Computed values

HSE06 hybrid DFT predicts that a neutral Zr vacancy defect in ZrPd4Zn5 (P4/mmm, #123) (40-atom cell, from the pure elements) (remark: doubtful: it includes the strain energy of another functional's geometry) has an energy of formation of 2.13 eV.